Simulation summary

crystal; space group; method; max. phonon frequency [1/cm]; highest long-wavelength LO phonon frequency ωLO [1/cm]; phonon band center [1/cm]; Debye characteristic temperature from the first moment of the phonon spectrum [K]; maximum phonon gap [1/cm]; vibrational zero-point energy [meV/atom]
tetragonal KAg2PS4; I-42m; DFT (r2SCAN); 546; 546; 197; 379; 113; 36.7
CoSnF6; R-3; r²SCAN+U; 638; 634; 284; 546; 92; 52.9
monoclinic U2(C2O4)F6·2H2O; C2/c; r²SCAN+U; 3592; 3592; 671; 1288; 1765; 124.9
ZnAl4O7; C2/c; DFT (r2SCAN); 975; 975; 465; 893; 0; 86.5